Calculated properties

We ran PBEsol on a two-dimensional crystal of WMoSe3Te and found that its unit-cell edge length a is 3.324 Å, its b-axis lattice constant is 5.750 Å, its mean nearest-neighbour (NN) spacing is 2.550 Å, its vertical distance between the top and bottom atoms is 3.560 Å and its average distance from Te to its 3 nearest neighbors is 2.707 Å.

When a sheet of Bi3SbTe6 (Pm) (2 layers) is calculated with r2SCAN+rVV10 (remark: doubtful), the ionization potential is 5.06 eV.

When a substitutional vanadium impurity at the titanium site in SrTiO3 (P4/mmm) (doped with 25% vanadium and biaxially strained by +1.5% in the (001) plane) is calculated with HSEsol, the calculated E_LUMO − E_HOMO is 1.831 eV, the net spin magnetic moment per cell is 1 μB and the maximum site-projected spin moment is 0.758 μB.

When C substituting for N (site 3 of 4) in GaIn3N4 (P3m1) (25% C) is calculated with PBEsol, the unit-cell edge length a is 3.422 Å, the lattice parameter c is 11.52 Å, the average bond length at the dopant site (4 nearest neighbors) is 2.186 Å and the per-atom volume change ΔV/V_0 is 1.501 %.

We ran PBEsol on a (001) slab of orthorhombic perovskite BaCeO3 (Pnma) (6.2 Å thick film) and found that its surface energy is 0.86 J m-2.

We ran PBE on a substitutional arsenic impurity at the selenium site in Mg6S5Se (P3m1) (on 1 of 4 sublattice sites) (remark: doubtful: it includes the strain energy of another functional's geometry) and found that its substitution energy is 2.82 eV.

When IrRhAl2 (P4/mmm) is calculated with r2SCAN+rVV10, the calculated bandgap energy is 0.00 eV.

When a (0001) slab of α-quartz GeO2 (7.7 Å thick film) is calculated with LDA, the electron affinity (EA) is 6.00 eV.